DFT results

Compound & Symmetry & System & Method & E$_{surf}$ [J m-2] \\
\hline
Ca3PN & Pnma & (001) surface & r2SCAN meta-GGA & 0.9 \\